r2SCAN run on VRh in P4/mmm, tetragonal, (201) slab finished: work function = 4.40 eV